First-principles data

| Crystal | Symmetry | Functional | Result |
|---|---|---|---|
| monoclinic Zn3GaBN4 | No. 9 | DFT (PBEsol) | average distance d_avg from B to the 4 nearest atoms 1.643 Å |
| monoclinic AlB3N4 | No. 8 | DFT (PBEsol) | average distance d_avg from B to the 4 nearest atoms 1.619 Å; average distance d_avg from Al to the 4 nearest atoms 1.784 Å |